Simulation summary

Compound; Space group; Case; Functional; Remark; Ionisation energy [eV]
tetragonal ZrVO4 (001) surface; I4_1/a, #88; terminated by 2 O, with ZrV beneath, from the bulk band edges; r²SCAN+U; -; 5.59
monoclinic LuYO2(O2); Cm, #8; (010)-oriented surface, LuYO2(O2)-terminated, with LuYO2(O2) beneath, from the bulk band edges; r²SCAN; -; 4.79
monoclinic BaLaBS4 (10-1) surface; P2_1/m, #11; La-terminated, with 2 S beneath, from the bulk band edges; r²SCAN; -; 4.39
SnP2O7; P-1; (1-10) surface, ending in O over O and PO, from the bulk band edges; r²SCAN; -; 9.57
trigonal BaCaCr2O8 (0001) surface; P-3m1, #164; terminated by half a plane of Ba, with O beneath, from the bulk band edges; HSE06; -; 6.74
C12H12CdN12; P-1; (001) surface, ending in N over C (out of CH) and C, from the bulk band edges; HSE06; -; 8.07
orthorhombic HoCuS2 (100) surface; Pnma, #62; CuS-terminated, with Ho beneath, from the bulk band edges; HSE06; 4f levels left out; 6.78
Cu2MoO4; Fddd; (110) surface, ending in O over Cu2MoO2, from the bulk band edges; HSE06; -; 6.59
kesterite Cu2BeSnSe4 (102) surface; -; terminated by half a plane of Se, with 2 Se beneath, from the bulk band edges; r²SCAN; -; 5.36
orthorhombic SrCaCrF7 (010) surface; Pnma, #62; F-terminated, with F and SrCaCrF3 beneath, from the bulk band edges; HSE06; -; 8.50
CsFe3(SeO3)2F6; P-3m1; (11-22) surface, ending in O over half a plane of F, O, half a plane of Se, Fe, half a plane of F, F, O, O, CsFe and O, from the bulk band edges; r²SCAN+U; -; 7.76
hexagonal LaBr3 (11-20) surface; P6_3/m, #176; Br-terminated, with Br beneath, from the bulk band edges; HSE06; -; 7.89
tetragonal SrSnF4 (001) surface; P4/nmm, #129; Sn-terminated, with 2 F beneath, from the bulk band edges; HSE06; -; 6.22
monoclinic Cu2MgSiSeS3 (001) surface; Cm, #8; terminated by half a plane of Cu, with 2 S beneath, from the bulk band edges; r²SCAN; -; 4.92
half-Heusler DyPtSb (311) surface; -; Pt-terminated, with Sb beneath, from the bulk band edges; HSE06; 4f levels left out; 4.48
monoclinic NaBr·2H2O (010) surface; P2_1/c, #14; terminated by H (out of HO), with O (out of HO) and H beneath, from the bulk band edges; r²SCAN+rVV10; -; 6.29
tetragonal TiGeVO6 (100) surface; P4_2nm, #102; terminated by 3 O, with TiGeV beneath, from the bulk band edges; HSE06; -; 8.36
orthorhombic AgAlTeS (101) surface; I2_12_12_1, #24; Ag-terminated, with S beneath, from the bulk band edges; r²SCAN+rVV10; -; 5.61
triclinic Ba4Si2Te5Se3 (100) surface; P1, #1; terminated by Se (out of TeSe), with Ba2SiTe2 and 2 Se beneath, from the bulk band edges; r²SCAN+rVV10; -; 5.31
monoclinic AgNb2PS10 (100) surface; C2/c, #15; S-terminated, with Ag beneath, from the bulk band edges; r²SCAN+rVV10; -; 5.52
Ba4Zr3TiO12; P4/mmm; (101) surface, ending in half a plane of BaO over ZrO2, BaO and ZrO2, from the bulk band edges; r²SCAN; -; 4.63
monoclinic Sn4Se3S (100) surface; Pm, #6; Sn-terminated, with Se beneath, from the bulk band edges; r²SCAN+rVV10; -; 4.53
trigonal Sr3HfTi2O9 (10-12) surface; P-3m1, #164; terminated by half a plane of O, with Sr3HfTi2O3 beneath, from the bulk band edges; HSE06; -; 7.08
PbFe2(AsO4)2(OH)2; C2/m; (20-1) surface, ending in O over O, As, H and O, from the bulk band edges; r²SCAN+U; -; 8.53